First-principles data

| formula | symmetry | functional | result |
|---|---|---|---|
| BeCu2Cl4 | I-42m | DFT-PBEsol | stiffness matrix element C33 51.40 GPa; stiffness matrix element C44 20.32 GPa; ν$_{VRH}$ 0.326; longitudinal acoustic velocity (polycrystalline average) 3.852 km s⁻¹; polycrystalline shear wave velocity 1.959 km s⁻¹; elastic Debye temperature θ$_{D}$ 242.7 K |
| RuTi$_{5}$ | P6$_{3}$/mmc, hexagonal | DFT-PBEsol | stiffness matrix element C33 206.9 GPa; stiffness matrix element C44 41.06 GPa; ν$_{VRH}$ 0.361; longitudinal acoustic velocity (polycrystalline average) 5.773 km s⁻¹; polycrystalline shear wave velocity 2.693 km s⁻¹; elastic Debye temperature θ$_{D}$ 356.5 K |
| Sc3Zn4Sn2 | P-62m | DFT-r2SCAN | stiffness matrix element C33 140.6 GPa; stiffness matrix element C44 72.51 GPa; ν$_{VRH}$ 0.254; longitudinal acoustic velocity (polycrystalline average) 4.952 km s⁻¹; polycrystalline shear wave velocity 2.843 km s⁻¹; elastic Debye temperature θ$_{D}$ 352.5 K |
| Zn$_{4}$SrGe$_{3}$ | P4/mmm, tetragonal | DFT-PBEsol | stiffness matrix element C33 100.2 GPa; stiffness matrix element C44 28.15 GPa; ν$_{VRH}$ 0.344 |
| LaScHfPt2 | I-4m2 | DFT-HSE06 | stiffness matrix element C33 154.5 GPa; stiffness matrix element C44 14.20 GPa; ν$_{VRH}$ 0.387 |
| HgAgLiBr$_{4}$ | I$\bar{4}$, tetragonal | DFT-PBEsol | stiffness matrix element C33 14.31 GPa; stiffness matrix element C44 7.08 GPa; maximum zone-centre vibrational frequency of the computational cell 314.9 1/cm; ΔE$_{mix}$ vs. I$\bar{4}$ Li$_{2}$HgBr$_{4}$ and I$\bar{4}$ Ag$_{2}$HgBr$_{4}$ 0.091 meV atom⁻¹; ν$_{VRH}$ 0.340; longitudinal acoustic velocity (polycrystalline average) 1.942 km s⁻¹ |
| Cu$_{5}$Pt$_{4}$ | I4/mmm, tetragonal | DFT-PBEsol | stiffness matrix element C33 285.5 GPa; stiffness matrix element C44 109.7 GPa; ν$_{VRH}$ 0.357; longitudinal acoustic velocity (polycrystalline average) 4.495 km s⁻¹; polycrystalline shear wave velocity 2.119 km s⁻¹; elastic Debye temperature θ$_{D}$ 301.6 K |
| HfZrN2 | P-6m2 | HISS | stiffness matrix element C33 627.8 GPa; stiffness matrix element C44 135.7 GPa; ν$_{VRH}$ 0.237 |
| tetratantalum hafnium pentacarbide | I4/mmm, tetragonal | DFT-PBEsol | stiffness matrix element C33 739.5 GPa; stiffness matrix element C44 184.5 GPa; ν$_{VRH}$ 0.219; longitudinal acoustic velocity (polycrystalline average) 6.627 km s⁻¹; polycrystalline shear wave velocity 3.975 km s⁻¹; elastic Debye temperature θ$_{D}$ 585.5 K |
| Ir$_{2}$LaGeP | P4/nmm, tetragonal | DFT-PBEsol | stiffness matrix element C33 272.4 GPa; stiffness matrix element C44 94.24 GPa; ν$_{VRH}$ 0.321; longitudinal acoustic velocity (polycrystalline average) 4.847 km s⁻¹; polycrystalline shear wave velocity 2.489 km s⁻¹; elastic Debye temperature θ$_{D}$ 320.9 K |
| Zr$_{8}$Sc | I4/mmm, tetragonal | DFT-PBEsol | stiffness matrix element C33 109.8 GPa; stiffness matrix element C44 45.63 GPa; ν$_{VRH}$ 0.363; longitudinal acoustic velocity (polycrystalline average) 4.444 km s⁻¹; polycrystalline shear wave velocity 2.062 km s⁻¹; elastic Debye temperature θ$_{D}$ 245.8 K |
| Sc3Ru2Au | P4/mmm | DFT-PBEsol | stiffness matrix element C33 200.8 GPa; stiffness matrix element C44 54.51 GPa; ν$_{VRH}$ 0.321; longitudinal acoustic velocity (polycrystalline average) 4.991 km s⁻¹; polycrystalline shear wave velocity 2.561 km s⁻¹; elastic Debye temperature θ$_{D}$ 333.7 K |
| Ni$_{3}$Ru$_{5}$ | P3m1, trigonal | DFT-PBEsol | stiffness matrix element C33 504.2 GPa; stiffness matrix element C44 107.8 GPa; ν$_{VRH}$ 0.301; longitudinal acoustic velocity (polycrystalline average) 6.404 km s⁻¹; polycrystalline shear wave velocity 3.419 km s⁻¹; elastic Debye temperature θ$_{D}$ 491.0 K |
| RuCr$_{2}$V$_{3}$ | P4/mmm, tetragonal | DFT-PBEsol | stiffness matrix element C33 469.5 GPa; stiffness matrix element C44 50.92 GPa; ν$_{VRH}$ 0.346; longitudinal acoustic velocity (polycrystalline average) 6.808 km s⁻¹; polycrystalline shear wave velocity 3.303 km s⁻¹; elastic Debye temperature θ$_{D}$ 478.7 K |
| RhCaSi | P4/nmm, tetragonal | DFT-PBEsol | stiffness matrix element C33 78.87 GPa; stiffness matrix element C44 45.69 GPa; ν$_{VRH}$ 0.225; longitudinal acoustic velocity (polycrystalline average) 5.436 km s⁻¹; polycrystalline shear wave velocity 3.237 km s⁻¹; elastic Debye temperature θ$_{D}$ 398.9 K |
| WNb$_{3}$CN$_{3}$ | P3m1, trigonal | DFT-PBEsol | stiffness matrix element C33 822.8 GPa; stiffness matrix element C44 242.4 GPa; ν$_{VRH}$ 0.229; longitudinal acoustic velocity (polycrystalline average) 8.059 km s⁻¹; polycrystalline shear wave velocity 4.777 km s⁻¹; elastic Debye temperature θ$_{D}$ 717.4 K |
| SnIn$_{2}$Ni$_{6}$Sb | P$\bar{6}$m2, hexagonal | DFT-PBEsol | stiffness matrix element C33 265.9 GPa; stiffness matrix element C44 50.59 GPa; ν$_{VRH}$ 0.329; longitudinal acoustic velocity (polycrystalline average) 4.881 km s⁻¹; polycrystalline shear wave velocity 2.463 km s⁻¹; elastic Debye temperature θ$_{D}$ 332.0 K |
| Hg$_{2}$Cd$_{2}$MgSe$_{5}$ | I$\bar{4}$m2, tetragonal | WC | stiffness matrix element C33 59.65 GPa; stiffness matrix element C44 19.70 GPa; ν$_{VRH}$ 0.379; longitudinal acoustic velocity (polycrystalline average) 3.384 km s⁻¹; polycrystalline shear wave velocity 1.492 km s⁻¹; elastic Debye temperature θ$_{D}$ 163.7 K |
| Al$_{4}$Pd$_{5}$Mg | P4/mmm, tetragonal | DFT-PBEsol | stiffness matrix element C33 170.3 GPa; stiffness matrix element C44 85.46 GPa; ν$_{VRH}$ 0.350; longitudinal acoustic velocity (polycrystalline average) 5.257 km s⁻¹; polycrystalline shear wave velocity 2.526 km s⁻¹; elastic Debye temperature θ$_{D}$ 347.4 K |
| YZrCu4Si4 | P4/mmm | DFT-r2SCAN | stiffness matrix element C33 236.7 GPa; stiffness matrix element C44 95.53 GPa; ν$_{VRH}$ 0.256 |
| CuCo$_{2}$Hf$_{3}$ | P4/mmm, tetragonal | DFT-PBEsol | stiffness matrix element C33 240.6 GPa; stiffness matrix element C44 51.48 GPa; ν$_{VRH}$ 0.348; longitudinal acoustic velocity (polycrystalline average) 4.326 km s⁻¹; polycrystalline shear wave velocity 2.089 km s⁻¹; elastic Debye temperature θ$_{D}$ 280.6 K |
| Al$_{5}$Ru | I4/mcm, tetragonal | DFT-HSE06 | stiffness matrix element C33 278.6 GPa; stiffness matrix element C44 18.96 GPa; ν$_{VRH}$ 0.361 |
| GaGeTe3 | P-31m | rVV10 | stiffness matrix element C33 30.58 GPa; stiffness matrix element C44 6.65 GPa; maximum zone-centre vibrational frequency of the computational cell 252.2 1/cm; ν$_{VRH}$ 0.304 |
| Bi$_{2}$Ni$_{2}$ZrMg | I$\bar{4}$2d, tetragonal | DFT-PBEsol | stiffness matrix element C33 180.9 GPa; stiffness matrix element C44 52.65 GPa; ν$_{VRH}$ 0.264; longitudinal acoustic velocity (polycrystalline average) 4.348 km s⁻¹; polycrystalline shear wave velocity 2.463 km s⁻¹; elastic Debye temperature θ$_{D}$ 301.9 K |